First-principles data

crystal	system	theory	remark	reverse barrier from the adsorbed products [eV]
sphalerite-type ZnS(110) carrying one H$_2$S per surface Zn atom, one in three dissociated to SH and H	reaction S-H* + SiMe3(NMe2) → S-SiMe3* + HNMe2 (first ligand exchange), A = 1.22 nm² per surface cell	r²SCAN+rVV10	this method missed its lab check on barriers; a barrierless path may exist; a higher saddle may lie on the way; a lower path may exist; the reference surface relaxed to a lower form; the saddle covers only a later part of the step; the saddle covers only part of the step	1.01